Task: estimate the r2SCAN meta-GGA result for rhombohedral In3LuO6 (R3, No. 146).
Answer: rigidity modulus 67 GPa and Young's modulus 179 GPa

Q: What does r2SCAN meta-GGA give for orthorhombic SnGa2BeAs4 (Pmn2_1, No. 31)?
A: The rigidity modulus is 47 GPa and the Young's modulus is 115 GPa.

Task: estimate the r2SCAN meta-GGA result for Ca6RuPd2 (P-62m).
Answer: rigidity modulus 19 GPa and Young's modulus 49 GPa

Q: What does r2SCAN meta-GGA give for tetragonal Dy3O4I (P4/mmm, No. 123)?
A: The rigidity modulus is 28 GPa and the Young's modulus is 74 GPa.